First-principles data

Within r2SCAN, a free-standing (100) slab, 0.67 nm thick, of tetragonal niobium monophosphide (NbP) in I4₁md, #109 (4-atomic-layer slab, ordered O adsorption on the top side at a coverage of 2.6 × 10¹⁴ atoms/cm², conduction along [010] at 300 K) (remark: not checked against measurements; magnetic here, unlike the bulk, perhaps spuriously; functionals differ widely on its moments) is found to have a Sharvin conductance per unit width with EF shifted by -0.2 eV of 2.91 G₀/nm, a Sharvin conductance per unit width with EF shifted by -0.1 eV of 2.22 G₀/nm, a Sharvin conductance per unit width with EF shifted by +0.1 eV of 2.43 G₀/nm and a Sharvin conductance per unit width with EF shifted by +0.2 eV of 2.90 G₀/nm.